DFT results

1. Mg,Ta co-doped antipolar orthorhombic Pbca Hf$_{0.5}$Zr$_{0.5}$O$_2$ with 3.12% Mg and 6.25% Ta on the cation sites, fully relaxed, single Zr$_{15}$Hf$_{14}$Ta$_2$MgO$_{64}$ SQS: r²SCAN+rVV10 effective coordination number of Mg 6.6, mean bond length of Mg 2.178 Å, effective coordination number of O 3.4, mean bond length of O 2.131 Å
2. magnesium-doped tetragonal HfO$_2$ (space group P42/nmc) with Mg on 6.25% of its cation sites and compensating vacancies on 3.12% of its O sites, -2% biaxial strain relative to the polar phase's (001) plane, lowest-energy orientation for this phase, one Hf$_{30}$Mg$_2$O$_{62}$ SQS cell: r²SCAN+rVV10 (remark: the tetragonal cell is distorted, and is tetragonal only on average) effective coordination number of Mg 4.9, mean bond length of Mg 2.032 Å, effective coordination number of Hf 6.6, mean bond length of Hf 2.125 Å, effective coordination number of O 3.4, mean bond length of O 2.122 Å
3. monoclinic (P21/c) HfO2 with Mg on 3.12% of the cation sites and W on 3.12% of the cation sites, stress-free, one quasi-random Hf30MgWO64 cell: r²SCAN+rVV10 effective coordination number of Mg 6.0, mean bond length of Mg 2.133 Å, effective coordination number of Hf 6.7, mean bond length of Hf 2.123 Å, effective coordination number of W 6.3, mean bond length of W 1.972 Å